Task: estimate the PBEsol result for LaErO<sub>3</sub> in the ilmenite (FeTiO3-type) structure (under stress-free conditions) (remark: not checked against measurements; the ilmenite-type cell's phonons weren't tested).
Answer: ΔE vs. perovskite 247.8 meV per formula unit

Task: estimate the HSE06 on r2SCAN+rVV10 geometries result for YScO<sub>3</sub> in the ilmenite (FeTiO3-type) structure (under stress-free conditions) (remark: not checked against measurements; the ilmenite-type cell's phonons weren't tested).
Answer: ΔE vs. perovskite 170.2 meV per formula unit

Task: estimate the HSE06 on r2SCAN+rVV10 geometries result for BaZrO<sub>3</sub> with the defect pyrochlore structure (under stress-free conditions) (remark: not checked against measurements; the defect-pyrochlore cell's phonons weren't tested).
Answer: ΔE vs. perovskite 1423.4 meV per formula unit

Task: estimate the PBEsol result for BaCeO<sub>3</sub> in the ilmenite (FeTiO3-type) structure (under stress-free conditions) (remark: not checked against measurements; the ilmenite-type cell's phonons weren't tested).
Answer: ΔE vs. perovskite 290.3 meV per formula unit

Task: estimate the r2SCAN+rVV10 result for SrGeO<sub>3</sub> in the ilmenite (FeTiO3-type) structure (under stress-free conditions) (remark: not checked against measurements; the ilmenite-type cell's phonons weren't tested).
Answer: ΔE vs. perovskite 505.9 meV per formula unit

Task: estimate the PBEsol result for 4H hexagonal LaInO3 (stress-free) (remark: not checked against measurements; the 4H hexagonal cell is probably only metastable; the 4H hexagonal cell's phonons weren't tested).
Answer: ΔE vs. perovskite 487.5 meV per formula unit

Q: What does HSE06 on r2SCAN+rVV10 geometries give for SrSnO<sub>3</sub> in the ilmenite (FeTiO3-type) structure (under stress-free conditions) (remark: not checked against measurements; the ilmenite-type cell's phonons weren't tested)?
A: The ΔE vs. perovskite is 222.1 meV per formula unit.

Q: What does HSE06 on r2SCAN+rVV10 geometries give for CdZrO<sub>3</sub> with the defect pyrochlore structure (under stress-free conditions) (remark: not checked against measurements; the defect-pyrochlore cell is probably only metastable; the defect-pyrochlore cell's phonons weren't tested)?
A: The ΔE vs. perovskite is 1813.6 meV per formula unit.